Simulation summary

At the r2SCAN+U level, K4NpPu3O8 [R-3m] shows a magnitude of the spin contribution to the neptunium magnetic moment in the presence of SOC of 3.24 μB, a magnitude of the spin contribution to the plutonium magnetic moment in the presence of SOC of 4.25 μB and a total ms (with SOC) of 8.73 μB per formula unit.